r²SCAN+rVV10 predicts that Ga2 Ge1 Mg1 N4 [Pmn2<sub>1</sub>] has a net moment of 0.00 μB per atom.
r2SCAN predicts that Y2ZrO5 [Cmcm] has a net moment of 0.00 μB per atom.
r²SCANh gives Ag18 Al9 In8 O36 Sc1 [P-3m1] a net moment of 0.00 μB per atom.
r2SCAN predicts that Al1 Co2 Fe2 [R-3m] has a net moment of 1.58 μB per atom.